Within r2SCAN, a free-standing 0.7 nm thick (110) film of Ta (Im-3m) (3 atomic layers, with 6.5 O atoms/nm² adsorbed in an ordered layer on the top face, 300 K, current along [1-1-1], by projection on atomic spheres) is found to have a fraction of the ballistic conductance carried by the adsorbed O atoms of 2.4 %, a relative contribution of atomic layer 1 from the top to the ballistic conductance of 33.5 %, a relative contribution of atomic layer 2 from the top to the ballistic conductance of 25.2 % and a relative contribution of atomic layer 3 from the top to the ballistic conductance of 39.0 %.
An isolated [100] nanowire with a diameter of 1.06 nm, made of RhSi (P2_13) (32 atoms per repeat, as Rh16Si16, 300 K, current along the wire, by projection on atomic spheres) was studied in r2SCAN, where its proportion of the total ballistic conductance G_bal on atoms with reduced coordination equals 66.0 %.
A free-standing 1.52 nm diameter [110] nanowire of RhAl (Pm-3m) (58 atoms per repeat, as Al29Rh29, 300 K, current along the wire, by projection on atomic spheres) was studied in r2SCAN (remark: magnetic here, unlike the bulk, perhaps spuriously; its moments gain little, and may vanish with more k-points; the k-mesh may miscount a channel), where its proportion of the total ballistic conductance G_bal on atoms with reduced coordination equals 73.0 %.
Within r2SCAN, an unsupported (100) film with a thickness of 0.67 nm, made of NbP (I4_1md) (4 atomic layers, 300 K, current along [010], by projection on atomic spheres) is found to have a fraction of the ballistic conductance carried by layer 1 from the top (Nb/P) of 31.9 % and a fraction of the ballistic conductance carried by layer 2 from the top (Nb/P) of 18.1 %.